Calculated properties

- NbO4Ti (100) [Cmmm], 13.2-Å-thick slab: vdW-DF-cx work function 4.92 eV
- Hf2N3Ti (100) [C2/m], 13.2-Å-thick slab: DFT-PBEsol work function 2.57 eV
- AlIn2NSb2 (100) [I-4m2], 4.1-Å-thick slab: DFT (r2SCAN) work function 4.39 eV
- Sc5InN6 [C2/m], (100) surface, 4.8 Å film: RPBE work function 3.01 eV
- body-centered cubic potassium (111), 16.8-Å-thick slab: RPBE (remark: doubtful: the k-mesh, or the interpolation on it, may be too coarse) work function 2.00 eV; vs measured: K (Im-3m): work function = 2.15 eV (mean of literature values)
- Al2NiRu (110) [P4/mmm], 8.4-Å-thick slab: DFT (r2SCAN) work function 4.87 eV
- B20 rhodium germanide (001), 4.8-Å-thick slab: DFT (r2SCAN) work function 4.50 eV
- ordered NiGe0.5Si0.5 (010) [P21/m], 6.8-Å-thick slab: optB86b-vdW work function 4.78 eV
- Ga3Ta, (100)-oriented film, approximately 10 Å thick, with Al on the outermost Ga sites: DFT-PBE work function 4.56 eV
- CuIrLu4Zn2 (10-10) [R-3m], 5.5-Å-thick slab: DFT (r2SCAN) work function 3.43 eV
- ullmannite nickel antimony sulfide (001), 11.7-Å-thick slab: DFT-PBEsol work function 4.69 eV
- Fe3NiSi2 [Amm2], (010) surface, 7.8 Å film: DFT-PBEsol work function 4.77 eV
- CaPd2As2 [I4/mmm], (100) surface, 4.3 Å film: DFT (r2SCAN) work function 4.15 eV
- W2MoSi4Ge2 [C2], (001) surface, 6.7 Å film: DFT-PBEsol work function 4.48 eV
- orthorhombic nickel germanide (001) [Pnma], 8.8-Å-thick slab: DFT-PBEsol work function 4.43 eV
- Ca2ZnSn [Amm2], (010) surface, 4.4 Å film: DFT (LDA) work function 2.57 eV